When NaMg4LaSb4 (P2/m) is calculated with DFT (PBEsol), the lowest zone-centre optic mode frequency (negative when imaginary) is 58.12 cm⁻¹.
When EuPd2As2 (P4/mmm) is calculated with DFT (PBE), the maximum site-projected spin moment is 6.743 μ_B.